Simulation summary

| compound | system | theory | remark | final translational energy E_f of scattered Xe [eV] | energy ratio E1/E0 of the scattered Xe projectile [%] | Xe reflection angle (from the surface normal) [degrees] | total scattering angle of reflected Xe with respect to the incident beam direction [degrees] |
|---|---|---|---|---|---|---|---|
| uncovered Pt(111) substrate | one impact of a neutral 4 eV Xe atom, projectile launched 45° from the normal, aimed to miss one top-layer platinum atom by 1.69 Å and another by 0.41 Å, 0 K substrate | r²SCAN molecular dynamics | not checked against measurements; one trajectory, not a mean | 2.73 | 68.3 | 64 | 71 |